[LC-ωPBE-D3(BJ)/SMD//B3LYP-D4] aqueous Si–Ge oxidation reaction between H₂O₂ and the SiH₂(OH)–GeH₃ molecular cluster model of SiGe, 3 further explicit waters, etchant at 1 mol/L, multistep oxidation (remark: this method missed its lab check; the change with temperature is unreliable; ωB97M-V's barriers for Ge and SiGe are far above those from measured etch rates): log10 of the Eyring rate constant per bond (s⁻¹) at 80 °C and 1 M etchant = -4.6
[B2GP-PLYP-D3(BJ)//ωB97X-D3(BJ)] the gas-phase dissociation BaF → Ba + F (remark: not checked against measurements): bond dissociation energy at 0 K = 5.89 eV
[r²SCAN+rVV10] NMe3 adsorbed on diamond(100)-(2×1), with one H on each dimer atom, coverage 0.99 per nm², intact: net QTAIM charge of the adsorbate = 0.00 e, vacuum level shift upon adsorption = -0.22 eV
[RPBE//r²SCAN+rVV10] bare Ge(001)-2×1 surface, reaction Ga(CH3)3(g) → Ga(CH3)2* + CH3* (dissociative adsorption; the two halves go to the two atoms of one dimer) at whichever two nearby dimer atoms give the lowest path (bare Ge and bare Ge), 2.56 nm² cell (remark: not checked against measurements): reaction energy relative to the separated reactants = -0.95 eV
[transition-state theory on HSE06-D3(BJ)//r²SCAN+rVV10] Si(100) (2×1) surface with two H per dimer, one on each dimer atom, reaction Si-H* + AlMe3 → Si-AlMe2* + CH4 (ligand exchange on a hydrogen-ended surface), 1.18 nm² cell (remark: not checked against measurements): log10[k(300 °C)/s⁻¹], starting from the adsorbed state = 4.2, log10[k(400 °C)/s⁻¹], starting from the adsorbed state = 5.4
[HSE06 on r²SCAN+rVV10 geometries] wurtzite Al₀.₇₅Sc₀.₂₅N with Ca on 6.25% of the cation sites and compensating vacancies on 2.08% of the N sites, stress-free, one quasi-random Al33Sc12Ca3N47 cell (remark: this method missed its lab check): calculated E_gap (counting any defect levels) = 3.23 eV
[PBE0-D3(BJ)//ωB97X-D3(BJ)] the gas-phase ion-pair formation e⁻ + ZnCl(OCH2CF3) → ZnCl⁻ + OCH2CF3⁺ (rearranged) + e⁻ (remark: not checked against measurements): 0 K thermochemical threshold energy = 9.40 eV
[r²SCAN+rVV10] hydroxylated wurtzite ZnO(0001) with 5.6 nm⁻² bridging OH, dosed to an adsorbed HF coverage of 7.4 nm⁻², 1.08 nm² cell (remark: a rebuilt layer, which a real surface needn't reach; from a provisional projection; the polar slab has an unscreened field): ⟨ICOHP⟩ of intact O–Zn back bonds, before modification, surface O sites taking up 1 added H = -1.50 eV, mean ICOHP of the intact O–Zn back bonds after modification, for surface O bonded to 1 added H = -1.39 eV
[r²SCAN+rVV10] amorphous SiO2 with 4.1 OH per nm², reaction O-H* + AlMe2(OiPr) → O-AlMe2* + iPrOH (AlMe2(OiPr) = isopropoxodimethylaluminium) at a full inhibitor layer of bis(dimethylamino)dimethylsilane (bound by SiMe2(NMe2)2 + H* → SiC4H12N* + C2H7N; 2.1 per nm²), 1.45 nm² cell (remark: one patch of a glass that a learned potential made; the slab has a lower form): shortest of the 4 reacting H–O distances at the transition state = 1.12 angstrom, longest of the 4 reacting H–O distances at the transition state = 1.32 angstrom, shorter forming-or-breaking Al-O distance at the TS = 1.82 angstrom, longer of the two Al-O distances involved in the reaction at the transition state = 1.85 angstrom
[HSE06] NiP (nickel monophosphide) in Pbca, r2SCAN structure, axes a < c < b: ballistic conductance per unit area across the (111) plane = 0.231 ×10¹⁵ S/m²
[scalar-relativistic Hartree-Fock] isolated neutral Hg–Hg diatomic system, lowest electronic state found, relative to the separate atoms (remark: not checked against measurements): two-body interaction energy at 1.6 Å separation = 35.08 eV, two-body interaction energy at 1.8 Å separation = 16.06 eV, two-body interaction energy at 2 Å separation = 7.471 eV, two-body interaction energy at 2.2 Å separation = 3.623 eV, two-body interaction energy at 2.4 Å separation = 1.860 eV, two-body interaction energy at 2.6 Å separation = 1.020 eV
[HSE06 (relaxed in HSE06)] F at an interstitial site in amorphous Ga-Zn oxide (Ga:Zn = 1:1 at. ratio), at a site where it rests at charge -1 as a fluoride ion, with F bonded to Zn at 1.96 Å, Zn at 2.09 Å, Fermi level at the conduction band minimum, against ½F2 (remark: a learned potential made the glass; not checked against measurements; one site in one model): formation energy in charge state -1 = -3.50 eV
[CCSD(T)//PBE0-D3(BJ)] gas-phase reaction FeCpI(CO)2 → FeCpI(CO) + CO (remark: a ground state's spin is unsure; a large T1 diagnostic): enthalpy of bond dissociation at 298 K = 152.9 kJ/mol
[optB88-vdW//rev-vdW-DF2] NH₃(ads) on HfN(100), mixed Hf–N termination, 1.03 nm² cell (remark: not checked against measurements; the program warned about an electronic state): mean adsorption energy per adsorbate at 1.0 per nm² (negative values mean binding) = -1.11 eV, mean adsorption energy per adsorbate at 1.9 per nm² (negative values mean binding) = -1.12 eV, mean adsorption energy per adsorbate at 2.9 per nm² (negative values mean binding) = -1.10 eV, mean adsorption energy per adsorbate at 3.9 per nm² (negative values mean binding) = -1.10 eV, mean adsorption energy per adsorbate at 4.9 per nm² (negative values mean binding) = -1.09 eV, mean adsorption energy per adsorbate at 5.8 per nm² (negative values mean binding) = -1.07 eV
[r2SCAN] amorphous In-Ga-Zn-O (In:Ga:Zn = 1:2:1), H atom (of a hydroxyl; nearest O at 1.003 and 1.60 Å; its O has Ga at 1.89 Å (which has 4 O), In at 2.31 Å (6 O)) at interstitial H (charge -1; as a hydroxyl; nearest metals Ga at 2.3 Å, In at 2.5 Å, Ga at 2.6 Å, In at 2.8 Å and Ga at 2.9 Å) (remark: such values missed their lab check, which had only other elements; a learned potential made the glass; it may ionize in a larger cell; metals trap two of the electrons, and in HSE06 such forms are almost never as stable as charge +1; includes a lasting rearrangement of the glass): nuclear quadrupole coupling constant C_Q of ²H = 0.182 MHz, quadrupolar asymmetry = 0.17
[r2SCAN] interstitial molecular O₂ in amorphous indium zinc oxide (In:Zn = 2:1), charge -1, as a superoxide ion, with O bonded to In at 2.39 Å, In at 2.48 Å, and O bonded to In at 2.36 Å, In at 2.61 Å (remark: a learned potential made the glass; in a larger cell the conduction band may take its electrons): d(O–O) = 1.323 angstrom, largest harmonic vibrational wavenumber with only the defect atoms free to move = 1157 cm^-1, average Bader effective charge of the O in question = -0.42 e
[LDA] Ga,Ta co-doped antipolar orthorhombic Pbca ZrO₂ with 12.5% Ga and 12.5% Ta on the cation sites, stress-free, one quasi-random Zr24Ga4Ta4O64 cell (remark: not checked against measurements): energy relative to the polar o-phase (Pca2_1) = 10.2 meV per formula unit
[PBEsol on r²SCAN+rVV10 geometries] M-phase (P21/c) Hf₀.₅Zr₀.₅O₂ (1̄01) film with 8 layers of metal ions and vacuum on both sides, Hf and Zr in alternate planes, with 4 H2O taken up on each face per 35 Å² cell (remark: the same calculation in r2SCAN+rVV10 missed its lab check): E_surf (mean of both faces, relative to the crystal and free H2O at 0 K) = -0.71 J/m2, ΔE_ads per H₂O vs. the bare slab (exothermic if negative) = -1.154 eV
[rev-vdW-DF2//r²SCAN+rVV10] clean Pt(111) surface, reaction [C6H15O3Si]* + Hf(NMe2)4 → NMe2* + [C6H15O3Si]Hf(NMe2)3* (Hf(NMe2)4 = tetrakis(dimethylamido)hafnium) at a full inhibitor layer of trimethoxy(propyl)silane (bound by Si(nPr)(OMe)3 → SiC6H15O3* + ½ H2; 1.8 per nm²), 1.67 nm² cell (remark: not checked against measurements; an unconfirmed saddle): ΔE‡ relative to the separated reactants = 0.58 eV, reaction barrier from the adsorbed state = 1.18 eV
[ωB97X-D3(BJ)] post-reaction complex for the gas-phase ligand metathesis Rh(CH₂CHCH₂)(CO)₂ + SiH₂Cl₂ → RhCl(CO)₂ + SiH₂ClCH₂CHCH₂, singlet: entropy with respect to the infinitely separated reactants (298 K, 1 bar) = -168.2 J/(mol K), overall charge on the first reactant's atoms by Hirshfeld (stockholder) partitioning = 0.29 e
[ωB97M-V//ωB97X-D3(BJ)] gaseous AlH2(OMe2), name: (dimethyl ether)dihydridoaluminium (remark: not checked against measurements): adiabatic ionization potential = 5.08 eV
[a collision-limit estimate on r²SCAN-D4//PBE0-D3(BJ)] gas-phase reaction WCl2(OiPr)4 → WCl2(OiPr)3 + OiPr (remark: not checked against measurements): upper limit of log10 k∞ (k∞ in s⁻¹) at 200 °C = -15.8, upper limit of log10 k∞ (k∞ in s⁻¹) at 300 °C = -9.4, upper limit of log10 k∞ (k∞ in s⁻¹) at 400 °C = -5.0
[r2SCAN] Mg/Zr co-substituted wurtzite AlN with cation-site fractions of 8.33% Mg and 8.33% Zr, (0001) film at -3% biaxial strain, one quasi-random Al40Mg4Zr4N48 cell, single domain (remark: not checked against measurements): piezoelectric coefficient e33 = 1.25 C m⁻², piezoelectric coefficient e31 = -0.81 C m⁻², piezoelectric coefficient e15 = -0.56 C m⁻², effective piezoelectric stress coefficient e31,f of a clamped film = -1.20 C m⁻²
[ωB97X-D3(BJ)] gaseous BF⁺, doublet, cation of: boron monofluoride: r(B-F) = 1.218 angstrom